Calculated properties

transition-state theory with Eckart tunneling on PW6B95-D3(BJ)//ωB97X-D3(BJ) predicts that the gas-phase reaction Al(CH3CH(CH3)O)(CH3)2 + cyclo[OSiH2OSiH2OSiH2] → Al(OSiH2OSiH2OSiH2OCH(CH3)2)(CH3)2 (second reactant: a molecular model of a siloxane ring of three Si; surface modeled: silica) (remark: not checked against measurements; overstated, as the saddle lies below the reactants) has a log10 of the rate constant in cm³ molecule⁻¹ s⁻¹ (100 °C, high-pressure limit) of -9.6, a log10 of the rate constant in cm³ molecule⁻¹ s⁻¹ (200 °C, high-pressure limit) of -9.5, a log10 of the rate constant in cm³ molecule⁻¹ s⁻¹ (300 °C, high-pressure limit) of -9.7 and a log10 of the rate constant in cm³ molecule⁻¹ s⁻¹ (400 °C, high-pressure limit) of -10.3.
transition-state theory with Eckart tunneling on r2SCAN-D4//ωB97X-D3(BJ) predicts that the gas-phase oxidative addition Ir(acac)(CO)2 + HCl → IrH(acac)Cl(CO)2 (acac: acetylacetonate) (remark: the same calculation in ωB97M-V missed its lab check on rates; may be far slower at low pressure) has a log10 of the rate constant in cm³ molecule⁻¹ s⁻¹ (100 °C, high-pressure limit) of -21.0, a log10 of the rate constant in cm³ molecule⁻¹ s⁻¹ (200 °C, high-pressure limit) of -19.3, a log10 of the rate constant in cm³ molecule⁻¹ s⁻¹ (300 °C, high-pressure limit) of -18.2 and a log10 of the rate constant in cm³ molecule⁻¹ s⁻¹ (400 °C, high-pressure limit) of -17.4.
transition-state theory with Eckart tunneling on PW6B95-D3(BJ)//ωB97X-D3(BJ) predicts that the gas-phase abstraction Ru(C2H5)Cp(CO)2 + CH3 → Ru(C2H4)Cp(CO)2 + CH4 (remark: not checked against measurements) has a log10 of the rate constant in cm³ molecule⁻¹ s⁻¹ (100 °C, high-pressure limit) of -16.9, a log10 of the rate constant in cm³ molecule⁻¹ s⁻¹ (200 °C, high-pressure limit) of -16.2, a log10 of the rate constant in cm³ molecule⁻¹ s⁻¹ (300 °C, high-pressure limit) of -15.7 and a log10 of the rate constant in cm³ molecule⁻¹ s⁻¹ (400 °C, high-pressure limit) of -15.3.
transition-state theory with Eckart tunneling on r2SCAN-D4//ωB97X-D3(BJ) predicts that the gas-phase reaction Hf(MeCp)2(CH3)2 + cyclo[NHSiH2NHSiH2] → Hf(cyclo[NSiH2NHSiH2])(MeCp)2(CH3) + CH4 (second reactant: a molecular model of a silazane ring of two Si; surface modeled: silicon nitride) (remark: not checked against measurements; a structure keeps a stray imaginary mode) has a log10 of the rate constant in cm³ molecule⁻¹ s⁻¹ (100 °C, high-pressure limit) of -22.5, a log10 of the rate constant in cm³ molecule⁻¹ s⁻¹ (200 °C, high-pressure limit) of -21.4, a log10 of the rate constant in cm³ molecule⁻¹ s⁻¹ (300 °C, high-pressure limit) of -20.6 and a log10 of the rate constant in cm³ molecule⁻¹ s⁻¹ (400 °C, high-pressure limit) of -20.0.
transition-state theory with Eckart tunneling on PW6B95-D3(BJ)//ωB97X-D3(BJ) predicts that Co(CH2CHCH2)(CO)3 + N2H4 → Co(NH2NH)(CO)3 + CH3CHCH2 (gas-phase protonolysis) (remark: the same calculation in ωB97M-V missed its lab check on rates) has a log10 of the rate constant in cm³ molecule⁻¹ s⁻¹ (100 °C, high-pressure limit) of -27.9, a log10 of the rate constant in cm³ molecule⁻¹ s⁻¹ (200 °C, high-pressure limit) of -25.1, a log10 of the rate constant in cm³ molecule⁻¹ s⁻¹ (300 °C, high-pressure limit) of -23.2 and a log10 of the rate constant in cm³ molecule⁻¹ s⁻¹ (400 °C, high-pressure limit) of -21.9.
transition-state theory with Eckart tunneling on CCSD(T)//ωB97X-D3(BJ) (ωB97X-V for some structures) gives the gas-phase reaction MoOF4 + SiH3NHSiH3 → MoO(N(SiH3)2)F3 + HF (second reactant: a molecular model of an imide bridge; surface modeled: silicon nitride) (remark: not checked against measurements; its basis overbinds saddles with such heavy atoms, so the barrier is probably too low) a log10 of the rate constant in cm³ molecule⁻¹ s⁻¹ (100 °C, high-pressure limit) of -20.1, a log10 of the rate constant in cm³ molecule⁻¹ s⁻¹ (200 °C, high-pressure limit) of -19.1, a log10 of the rate constant in cm³ molecule⁻¹ s⁻¹ (300 °C, high-pressure limit) of -18.4 and a log10 of the rate constant in cm³ molecule⁻¹ s⁻¹ (400 °C, high-pressure limit) of -17.9.
transition-state theory with Eckart tunneling on r2SCAN-D4//ωB97X-D3(BJ) gives the gas-phase reaction Ru(EtCp)2 + C6H5OH → Ru(OC6H5)(EtCp) + EtCpH (second reactant: a molecular model of a phenolic hydroxyl; surface modeled: an oxidised carbon mask, or a resist; EtCpH: 1-ethylcyclopentadiene) (remark: not checked against measurements) a log10 of the rate constant in cm³ molecule⁻¹ s⁻¹ (100 °C, high-pressure limit) of -37.7, a log10 of the rate constant in cm³ molecule⁻¹ s⁻¹ (200 °C, high-pressure limit) of -32.7, a log10 of the rate constant in cm³ molecule⁻¹ s⁻¹ (300 °C, high-pressure limit) of -29.7 and a log10 of the rate constant in cm³ molecule⁻¹ s⁻¹ (400 °C, high-pressure limit) of -27.6.
transition-state theory with Eckart tunneling on PBE0-D3(BJ)//ωB97X-D3(BJ) gives the gas-phase abstraction Ru(dmpd)2 + CH3 → Ru(CH3C(CH2)CHC(CH2)CH2)(dmpd) + CH4 (dmpd: 2,4-dimethylpentadienyl) (remark: not checked against measurements) a log10 of the rate constant in cm³ molecule⁻¹ s⁻¹ (100 °C, high-pressure limit) of -15.9, a log10 of the rate constant in cm³ molecule⁻¹ s⁻¹ (200 °C, high-pressure limit) of -15.4, a log10 of the rate constant in cm³ molecule⁻¹ s⁻¹ (300 °C, high-pressure limit) of -15.0 and a log10 of the rate constant in cm³ molecule⁻¹ s⁻¹ (400 °C, high-pressure limit) of -14.7.
transition-state theory with Eckart tunneling on PW6B95-D3(BJ)//ωB97X-D3(BJ) predicts that the gas-phase abstraction Pt(MeCp)(CH3)3 + H → Pt(cyclo[C(CH2)CHCHCHCH])(CH3)3 + H2 (remark: not checked against measurements) has a log10 of the rate constant in cm³ molecule⁻¹ s⁻¹ (100 °C, high-pressure limit) of -13.1, a log10 of the rate constant in cm³ molecule⁻¹ s⁻¹ (200 °C, high-pressure limit) of -12.6, a log10 of the rate constant in cm³ molecule⁻¹ s⁻¹ (300 °C, high-pressure limit) of -12.3 and a log10 of the rate constant in cm³ molecule⁻¹ s⁻¹ (400 °C, high-pressure limit) of -12.0.
transition-state theory with Eckart tunneling on PW6B95-D3(BJ)//ωB97X-D3(BJ) gives the silylation channel of the gas-phase NbF5 + SiH2Cl2 reaction leading to Nb(SiHCl2)F4 + HF (remark: not checked against measurements) a log10 of the rate constant in cm³ molecule⁻¹ s⁻¹ (100 °C, high-pressure limit) of -37.0, a log10 of the rate constant in cm³ molecule⁻¹ s⁻¹ (200 °C, high-pressure limit) of -32.2, a log10 of the rate constant in cm³ molecule⁻¹ s⁻¹ (300 °C, high-pressure limit) of -29.1 and a log10 of the rate constant in cm³ molecule⁻¹ s⁻¹ (400 °C, high-pressure limit) of -26.8.
transition-state theory with Eckart tunneling on PBE0-D3(BJ)//ωB97X-D3(BJ) predicts that the gas-phase oxidative addition Mo(CH2CHCH2)Cp(CO) + SiH2Cl2 → Mo(CH2CHCH2)(SiH2Cl)CpCl(CO) (remark: the same calculation in ωB97M-V missed its lab check on rates; part of the path wasn't followed, so the barrier may be higher; overstated, as the saddle lies below the reactants; may be far slower at low pressure) has a log10 of the rate constant in cm³ molecule⁻¹ s⁻¹ (100 °C, high-pressure limit) of -12.3, a log10 of the rate constant in cm³ molecule⁻¹ s⁻¹ (200 °C, high-pressure limit) of -13.1, a log10 of the rate constant in cm³ molecule⁻¹ s⁻¹ (300 °C, high-pressure limit) of -13.6 and a log10 of the rate constant in cm³ molecule⁻¹ s⁻¹ (400 °C, high-pressure limit) of -14.0.
transition-state theory with Eckart tunneling on CCSD(T)//ωB97X-D3(BJ) predicts that the gas-phase silylation TiCl4 + Si2H6 → Ti(SiH3)Cl3 + SiH3Cl (remark: not checked against measurements; its basis overbinds saddles with such heavy atoms, so the barrier is probably too low) has a log10 of the rate constant in cm³ molecule⁻¹ s⁻¹ (100 °C, high-pressure limit) of -39.8, a log10 of the rate constant in cm³ molecule⁻¹ s⁻¹ (200 °C, high-pressure limit) of -34.3, a log10 of the rate constant in cm³ molecule⁻¹ s⁻¹ (300 °C, high-pressure limit) of -30.7 and a log10 of the rate constant in cm³ molecule⁻¹ s⁻¹ (400 °C, high-pressure limit) of -28.2.
transition-state theory with Eckart tunneling on PW6B95-D3(BJ)//ωB97X-D3(BJ) predicts that the gas-phase reaction MoO2Br2 + Si(OCH3)(OSiH3)3 → MoO(OSi(OSiH3)3)(CH3O)Br2 (second reactant: a molecular model of a methoxy group; surface modeled: silica) (remark: not checked against measurements; part of the path wasn't followed, so the barrier may be higher) has a log10 of the rate constant in cm³ molecule⁻¹ s⁻¹ (100 °C, high-pressure limit) of -22.6, a log10 of the rate constant in cm³ molecule⁻¹ s⁻¹ (200 °C, high-pressure limit) of -21.6, a log10 of the rate constant in cm³ molecule⁻¹ s⁻¹ (300 °C, high-pressure limit) of -20.9 and a log10 of the rate constant in cm³ molecule⁻¹ s⁻¹ (400 °C, high-pressure limit) of -20.4.
transition-state theory with Eckart tunneling on PBE0-D3(BJ)//ωB97X-D3(BJ) gives the gas-phase reaction Si(CH3)2(N(CH3)2)2 + Si(OH)(OSiH3)3 → Si(CH3)2(N(CH3)2)(OSi(OSiH3)3) + HN(CH3)2 (second reactant: a molecular model of a lone silanol; surface modeled: silica) (remark: not checked against measurements; part of the path wasn't followed, so the barrier may be higher) a log10 of the rate constant in cm³ molecule⁻¹ s⁻¹ (100 °C, high-pressure limit) of -22.1, a log10 of the rate constant in cm³ molecule⁻¹ s⁻¹ (200 °C, high-pressure limit) of -21.3, a log10 of the rate constant in cm³ molecule⁻¹ s⁻¹ (300 °C, high-pressure limit) of -20.8 and a log10 of the rate constant in cm³ molecule⁻¹ s⁻¹ (400 °C, high-pressure limit) of -20.4.
transition-state theory with Eckart tunneling on PW6B95-D3(BJ)//ωB97X-D3(BJ) (ωB97X-V for some structures) gives the formation of W(SiF3)F5 from WF6 and SiF2 via gas-phase insertion (remark: the same calculation in ωB97M-V missed its lab check on rates; may be far slower at low pressure) a log10 of the rate constant in cm³ molecule⁻¹ s⁻¹ (100 °C, high-pressure limit) of -20.8, a log10 of the rate constant in cm³ molecule⁻¹ s⁻¹ (200 °C, high-pressure limit) of -19.3, a log10 of the rate constant in cm³ molecule⁻¹ s⁻¹ (300 °C, high-pressure limit) of -18.3 and a log10 of the rate constant in cm³ molecule⁻¹ s⁻¹ (400 °C, high-pressure limit) of -17.6.
transition-state theory with Eckart tunneling on PBE0-D3(BJ)//ωB97X-D3(BJ) predicts that the gas-phase reaction MoH2Cp2 + SiF(OSiH3)3 → MoHCp2F + SiH(OSiH3)3 (second reactant: a molecular model of a fluoride; surface modeled: silica) (remark: not checked against measurements) has a log10 of the rate constant in cm³ molecule⁻¹ s⁻¹ (100 °C, high-pressure limit) of -41.9, a log10 of the rate constant in cm³ molecule⁻¹ s⁻¹ (200 °C, high-pressure limit) of -36.5, a log10 of the rate constant in cm³ molecule⁻¹ s⁻¹ (300 °C, high-pressure limit) of -33.0 and a log10 of the rate constant in cm³ molecule⁻¹ s⁻¹ (400 °C, high-pressure limit) of -30.5.